monoclinic GaAlS2Se (Cm, No. 8), +1% biaxial strain in the (100) plane
functional: SG4
static εr: 9

monoclinic sodium thallium tantalum oxide NaTl2TaO4 (Cm, No. 8)
functional: PBEsol
static εr: 15

tetragonal Cd2GeSiN4 (I-4, No. 82)
functional: r2SCAN+D3(BJ)-ATM
static εr: 11

monoclinic YSbO4 (P2_1/c, No. 14)
functional: PBEsol
static εr: 21

MgYNO (Pmc21)
functional: PBEsol
static εr: 15

zinc-blende ZnS (F-43m, No. 216), +2.25% shear strain between [110] and [001]
functional: r2SCAN+D3(BJ)-ATM
static εr: 8
experimental value: ZnS (sphalerite, F-43m): static permittivity = 8.32 (single crystal, clamped (constant strain))

tetragonal magnesium selenate (I-4, No. 82), +0.75% biaxial strain in the (001) plane
functional: PBEsol
static εr: 4

Sr4ZnCdP2As2 (Pm)
functional: r2SCAN+D3(BJ)
remark: doubtful
static εr: 17